Calculations on Hf4Cr (space group I4/m) with HSE06 yield an elastic constant C33 of 242.4 GPa, an elastic constant C44 of 38.51 GPa, a Poisson's ratio (Hill average) of 0.301, a longitudinal speed of sound in a polycrystal of 3.817 km/s, a transverse speed of sound in a polycrystal of 2.037 km/s and an elastic Debye temperature of 247.3 K. With OFR2, we obtain for barium trisulfide (space group Aea2) (+2.4% strain along [010], no Poisson relaxation) an energy relative to the unstrained cell of 2.397 meV/atom and a uniaxial stress, positive in tension of 1.286 GPa. With LDA, we obtain for chalcopyrite copper gallium sulfide (uniaxially strained by -3% along [110]) an energy relative to the unstrained cell of 5.791 meV/atom and a uniaxial stress, positive in tension of -3.417 GPa. Calculations on CdHgZn3S5 (space group Imm2) with r²SCAN yield an energy of formation of -0.79 eV/atom. With PBEsol, we obtain for TaVW2 (space group P2/m) a density of states within about 0.2 eV of the Fermi level of 0.836 states/eV per atom, a mean Fermi velocity of 4.803 10⁵ m/s, a shear modulus (Hill average) of 83.52 GPa, a Young's modulus (Hill average) of 226.3 GPa, a Drude plasma energy (mean over directions) of 7.157 eV and a resistivity times mean free path, ρλ (mean over directions) of 6.482 10⁻¹⁶ Ω m². Calculations on Ba2LaSbO6 (space group Fm-3m) with r²SCAN yield a volume of 16.2 Å³/atom. Calculations on Ta5Mo (space group P4/mmm) with MACE-MPA-0 (machine-learned potential) yield a lowest optical phonon at the zone centre (negative if imaginary) of 55.65 cm⁻¹. With PBEsol, we obtain for HfSnO4 (space group C2/c) (biaxial ε∥ = -0.75%, (100) plane) a volume of 11.2 Å³/atom. Calculations on Ba2LuPO6 (space group Fm-3m) with PBEsol (remark: without LO-TO splitting) yield a top optical phonon of 753 cm-1. With PET-OMAD-S (machine-learned potential), we obtain for Cu2AgSn2 (space group P-3m1) (remark: without LO-TO splitting) a top optical phonon of 168 cm-1. Calculations on YNiZn4 (space group R3m) with HSE06 yield a volume of 16.1 Å³/atom. Calculations on nickel indium sulfide (space group C2/m) with LDA yield a net moment of 0.00 μB/atom.